Computed values

| crystal | space group | method | absorption of a small sphere in water (400 to 700 nm) [μm²/μm³] | absorption of a small sphere in water (700 to 1350 nm) [μm²/μm³] |
|---|---|---|---|---|
| FeCo₃ | I4/mmm, tetragonal | r²SCAN | 15 | 4.3 |
| LaAg₂Sb₂ | Cmcm, orthorhombic | r²SCAN+rVV10 | 15 | 7.1 |
| Sc₅RhIr₄ | P4/mmm, tetragonal | r²SCAN | 24 | 3.8 |
| La₂CuAu | Pmn2₁, orthorhombic | r²SCAN | 26 | 4.7 |
| B2 RhGa | - | r²SCAN | 15 | 7.7 |
| Hf₂PdGa | P4/mmm, tetragonal | r²SCAN | 16 | 5.5 |
| RuAl6 | Cmcm | r²SCAN | 8.2 | 3.5 |
| BaRh2In2 | P4/nmm | r²SCAN | 24 | 5.3 |